First-principles data

Calculations on a gain peak (mostly the scissor of PH2 bonded to Si) in the infrared difference spectrum (after less before, reacting groups only, field normal to the surface, 20 cm-1 line width) of the step PH3(g) → PH2* + H* (at two neighbouring top atoms (bare Si and bare Si)) on otherwise H-covered Si(111) (1.2 nm² cell) with r²SCAN+rVV10 (remark: not checked against measurements; this method's intensities are noisy on Si and Ge, and weak ones by twofold or more; the product may have lower forms) yield an infrared intensity gained (per cell, as that of one line of the same height) of 2.8 km/mol.
Calculations on a gain peak (mostly the O-H stretch of OH bonded to Hf) in the infrared difference spectrum (after less before, reacting groups only, field normal to the surface, 20 cm-1 line width) of the step Hf-O-H* + SiH3(NiPr2) → Hf-O-SiH3* + HNiPr2 (earlier: HfCl4 binds at O-H and loses Cl as HCl, then H2O replaces the grafted group's Cl with OH, releasing HCl (three times)) on Q³ α-cristobalite SiO2(101) surface (4.9 SiOH nm⁻²) (1.6 nm² cell) with r²SCAN+rVV10 (remark: not checked against measurements; the product may have lower forms) yield an infrared intensity gained (per cell, as that of one line of the same height) of 5.4 km/mol.